Calculated properties

According to RPBE ΔSCF on r2SCAN+rVV10 geometries, a C atom (bonded to O and Mo; one of 4 alike) of intact adsorbed Mo(CO)6 on 0.25 ML O(fcc)/Ir(111)-(2×2) (coverage 0.98 per nm²) (remark: not checked against measurements; partly dissociated, with a bond stretched by over 18%; at best metastable, as a reacted form is lower; a bond of the surface opens) has a C 1s core-level shift (work function of the adsorbate-free surface added) with respect to C bound to O and Mo in gaseous molybdenum hexacarbonyl of -1.67 eV. At the r2SCAN on HSE06 geometries level, a H–H defect pair (H<sub>i</sub>–H<sub>i</sub>) in rutile O<sub>2</sub>Ti [P4<sub>2</sub>/mnm, no. 136] (charge +1, spin 1/2, about C1 symmetry, nucleus: Ti with 6 O at 1.99 to 2.04 Å, with the most spin) (remark: hardly checked against measurements for such a metal; this charge is never the stable one; much of the isotropic part may be the PAW potential's error; the orbital term is left out, and may be large; in a test radical the isotropic part was over 25% off the all-electron value) shows an isotropic HFCC of titanium-47 of 8.79 MHz. According to r²SCAN, a Cu-for-C substitution (CuC) in CTa<sub>2</sub> [P-3m1, no. 164] has a partial charge on copper from Bader analysis of -1.27 e, a local magnetic moment on Cu of 0.0 Bohr magnetons, an Ω<sub>rel</sub> of 9.8 Å3 and a shortest Cu-Ta interatomic distance of 2.36 Å. At the transition-state theory on ωB97M-V//r2SCAN+rVV10 level, C6H6 adsorbed on amorphous Si<sub>3</sub>N<sub>4</sub> with 4.3 NH<sub>2</sub> and 4.3 NH per 100 Å² of surface (1.16 nm² cell, gas at 10 Pa) (remark: not checked against measurements; one patch of a glass that a learned potential made; the slab has a lower form) shows a log10 of the equilibrium fractional coverage of the molecular (non-dissociated) precursor state at 250 °C, ignoring its reactions of -5.9. According to PBEsol on r2SCAN geometries, Be replacing Au at the peak of the γ-surface path for a 1/6[11-2] displacement on (111) in Au [Fm-3m, no. 225] (remark: not checked against measurements; a lower structure may be missing) has an E<sub>seg</sub> at the site nearest the fault plane, negative for binding of 0.020 eV. At the optB88-vdW//r2SCAN+rVV10 level, the reaction MoCp2H2 → C10H11Mo* + H* (by C-H scission; MoCp2H2 = bis(cyclopentadienyl)dihydridomolybdenum) at a full inhibitor layer of (dimethylamino)trimethylsilane (bound by SiMe3(NMe2) → SiC5H14N* + ½ H2; 2.0 per nm²) on bare molybdenum(110) (1.54 nm² cell) (remark: not checked against measurements; the inhibitors move aside, over an unknown barrier) shows a reaction energy to the adsorbed products, relative to the separated reactants of -1.83 eV. At the r²SCAN level, a W-for-Ni substitution (WNi) in MnP-type NiSi [Pnma, no. 62] (remark: not checked against measurements) shows a minimum principal component of the elastic dipole tensor (positive = expansive) of 6.6 eV, an intermediate eigenvalue of the elastic dipole tensor (positive for lattice expansion) of 10.3 eV and a largest principal value of the elastic dipole tensor (positive for lattice expansion) of 13.0 eV. At the rev-vdW-DF2 level, the band of the bend of SiH bonded to three Si (2 modes per cell) at the reacting site before the step Si-H* + BCl3 → Si-BCl2* + HCl on H-saturated Si(100)-2×1 (two H per dimer, one on each Si) (1.2 nm² cell) shows an intensity-weighted average harmonic wavenumber of 592 cm⁻¹.